First-principles data

formula & symmetry & experimental value & method & calculated density [g cm⁻³] & mean distance to the closest neighbouring atom [Å] & a-axis length [Å] & c [Å] & average nearest-neighbor distance at the 20-coordinate Ta site [Å] \\
\hline
tetragonal Be₁₂Ta & I4/mmm & density 4.182 g/cm³ (X-ray density), a = 7.322, c = 4.247 Å (ThMn12 type, X-ray diffraction) & GGA-PBE & 4.238 & 2.169 & 7.333 & 4.213 & 2.691 \\